cubic CsKMg2F6 [#225] by r2SCAN -> energy of formation -3.50 eV/atom
Bi2Te3-type indium(III) telluride by r2SCAN+rVV10 -> energy of formation -0.37 eV/atom; vs experiment: In2Te3 (F-43m): formation enthalpy -192 kJ/mol
orthorhombic zinc orthostannate (Zn2SnO4) [#55] by r2SCAN -> energy of formation -1.70 eV/atom
triclinic TaSeS3 [#2] by r2SCAN+rVV10 -> energy of formation -0.66 eV/atom
hexagonal RbAuTe [#187] by r2SCAN+rVV10 -> energy of formation -0.73 eV/atom
cubic Cs2CaZnF6 [#225] by r2SCAN -> energy of formation -3.26 eV/atom
orthorhombic Lu7Ru2Te2 [#44] by r2SCAN+rVV10 -> energy of formation -0.77 eV/atom
CaHf(BO3)2 [R-3] by r2SCAN -> energy of formation -3.20 eV/atom
AlB2-type lutetium diboride by r2SCAN -> energy of formation -0.75 eV/atom
tetragonal SrMg2Al2 [#139] by r2SCAN -> energy of formation -0.15 eV/atom
cubic NaSbTe2 [#227] by r2SCAN -> energy of formation -0.53 eV/atom
cubic CaAuSb [#216] by r2SCAN+rVV10 -> energy of formation -0.90 eV/atom